First-principles data

1. SrCuCoF$_7$ (space group No. 15): r2SCAN+U E$_f$ -2.66 eV atom⁻¹
2. BaSc2Sn3 (space group P-1): DFT-r2SCAN (remark: the magnetic order is undecided) net magnetic moment μ 0.00 μB/atom
3. InAlN$_2$ (210) (space group No. 33): DFT-r2SCAN surface energy per unit area 1.90 J/m²
4. Ni$_3$NbO$_6$ (space group No. 33): r2SCAN+U (remark: the magnetic order is undecided) net magnetic moment μ 0.10 μB/atom